Calculated properties

According to r2SCAN, a (100)-oriented surface of Sr$_{2}$GaSi$_{3}$ (strontium gallium silicide) (Pmm2) (SrGaSi termination above SrSi$_{2}$) has a workfunction of 3.5 eV.

At the r2SCAN level, a (110)-oriented fluorite-type AuGa$_{2}$ surface (a half-occupied layer of AuGa$_{2}$ termination above AuGa$_{2}$) shows a workfunction of 4.4 eV.

At the r2SCAN level, the (100) surface of V12CrSi3 (Pmmm) (ending in half a plane of V over V4CrSi) shows a workfunction of 4.2 eV.

At the r2SCAN level, the (001) surface of LaPtAl (Pnma) (ending in Al over Pt) shows a workfunction of 3.8 eV.

According to r2SCAN, the (001) surface of Ba2SrPt (Pnna) (ending in 2 Sr over Pt) has a workfunction of 2.4 eV.

According to r²SCAN+rVV10, the (011) surface of Ga4BiAs3 (Amm2) (ending in Ga over Ga and 2 As) has a workfunction of 3.5 eV.

At the r2SCAN level, a (011)-oriented surface of Mn$_{2}$CoGa intermetallic (Imm2) (a half-occupied layer of Mn termination above Ga) shows a workfunction of 4.0 eV.

According to r2SCAN, the (010) surface of Sc5Zr4N10 (C2/m) (ending in Sc5Zr4N10 over Sc5Zr4N10) has a workfunction of 2.8 eV.

At the r2SCAN level, a (001)-oriented surface of Ir$_{4}$Ge$_{5}$ (iridium germanide) (P$\bar{4}$c2) (a half-occupied layer of IrGe$_{2}$ termination above Ir) shows a workfunction of 4.8 eV.

According to r2SCAN, the (20-21) surface of ScRu6P4 (P-6m2) (ending in half a plane of P over P and 2 P) has a workfunction of 4.7 eV.

According to r2SCAN, the (100) surface of HfCuSiAs (P4/nmm) (ending in HfCuSiAs over HfCuSiAs) has a workfunction of 4.5 eV.

At the r²SCAN+rVV10 level, a (131)-oriented Y$_{6}$AsP$_{2}$Te$_{3}$ surface (C2/m) (3 Y termination above AsP$_{2}$Te$_{3}$) shows a workfunction of 3.1 eV.

At the r2SCAN level, the (111) surface of Ag2PO4 (Fddd) (ending in Ag over O) shows a workfunction of 6.0 eV.

At the r2SCAN level, a (001)-oriented surface of LaCoGe$_{3}$ (lanthanum cobalt germanide) (I4mm) (La termination above Ge) shows a workfunction of 2.7 eV.

According to r2SCAN, a (110)-oriented Cu3Au-type NbIr$_{3}$ surface (a half-occupied layer of Ir termination above NbIr) has a workfunction of 4.5 eV.

According to r2SCAN, the (110) surface of V3Al (Pm-3n) (ending in 2 Al over 2 V) has a workfunction of 4.4 eV.

According to r2SCAN, the (001) surface of CoNiSi4 (P4/mmm) (ending in 2 Si over Co) has a workfunction of 4.8 eV.

At the r2SCAN level, a (110)-oriented surface of BaZn$_{5}$ intermetallic (Cmcm) (Zn termination above Zn) shows a workfunction of 3.6 eV.

At the r2SCAN level, the ZnB₉N(0001) surface (R3̄m) (Zn-terminated, with 3 B beneath) shows a workfunction of 4.7 eV.

According to r²SCAN+rVV10, a (40$\bar{1}$)-oriented surface of Zr$_{3}$Te$_{4}$ (zirconium telluride) (C2/m) (Te termination above Zr) has a workfunction of 4.4 eV.

According to r2SCAN, the (100) surface of SrPtIn2 (Cmcm) (ending in SrPtIn2 over SrPtIn2) has a workfunction of 3.6 eV.

At the r2SCAN level, a (103)-oriented surface of SrHfPt intermetallic (P4/nmm) (Sr termination above HfPt) shows a workfunction of 2.8 eV.

At the r2SCAN level, a (001)-oriented surface of Ta$_{2}$Au intermetallic (P4$_{2}$/mnm) (4 Ta termination above Ta$_{6}$Au$_{5}$) shows a workfunction of 4.0 eV.

According to r2SCAN, a (110)-oriented surface of La$_{3}$Sn intermetallic (Pm$\bar{3}$m) (2 La termination above LaSn) has a workfunction of 2.8 eV.

According to r2SCAN, the (001) surface of BaMgGe (P4/nmm) (ending in Ba over Ge) has a workfunction of 1.6 eV.

At the r2SCAN level, a (01$\bar{1}$5)-oriented surface of YFe$_{2}$O$_{4}$ (yttrium iron oxide) (R$\bar{3}$m) (Fe termination above O, O and Y) shows a workfunction of 3.8 eV.

At the r2SCAN level, a (10$\bar{1}$0)-oriented ordered Ba$_{0.5}$Sr$_{0.5}$PdP surface (P$\bar{3}$m1) (a half-occupied layer of BaSr termination above PdP) shows a workfunction of 2.1 eV.

At the r2SCAN level, a (10$\bar{1}$1)-oriented surface of Fe$_{3}$SnGe (iron tin germanide) (R$\bar{3}$m) (FeGe termination above Sn) shows a workfunction of 4.6 eV.

At the r2SCAN level, the (107) surface of Ni2Pd5 (I4/mmm) (ending in NiPd2 over Pd) shows a workfunction of 5.0 eV.

According to r2SCAN, the (0001) surface of ZrCoSn (P-62m) (ending in Zr3Co over Co2Sn3) has a workfunction of 3.8 eV.

According to r2SCAN, a (310)-oriented cubic LaTiO$_{3}$ surface (TiO (out of LaTiO) termination above 2 O) has a workfunction of 2.1 eV.

According to r2SCAN, a (110)-oriented perovskite-type YRh$_{3}$B surface (Pm$\bar{3}$m) (YRhB termination above 2 Rh) has a workfunction of 3.3 eV.